Calculated properties

PET-OMat-S (machine-learned potential) gives Hf2InN2 in P2/m (remark: doubtful: it includes the strain energy of another functional's geometry) an energy of mixing from In3N2 and Hf3N2 in the R-3m structure of -206.1 meV/atom.